α-gallium nitride, Pt substituting for Ga, M_tot = 3 μ_B at q = 0, M_tot = 2 μ_B at q = -1; HSE06; mass-weighted structural difference ΔQ = (Σ m_i ΔR_i²)^½ between charge states 0 and -1: 3.89 amu^½ Å; maximum atomic displacement between charge states 0 and -1: 0.25 angstrom
amorphous In-Ga-Zn-O (In:Ga:Zn = 1:2:1), O atom (neighbours Ga at 1.85 Å (which has 4 O), Ga at 1.96 Å (5 O), Zn at 2.08 Å (5 O), In at 2.19 Å (5 O)), defect-free quenched configuration #2; r2SCAN ΔSCF (remark: not checked against measurements; a learned potential made the glass); O 1s core-level shift (CLS) from the mean O binding energy in the pristine film: 0.32 eV